Simulation summary

According to PBEsol, Ta-vacancy diffusion along the (11-21) twin boundary in WC-type TaN (remark: not checked against measurements) has an E_seg relative to the same defect in bulk TaN (negative = bound) of -1.03 eV.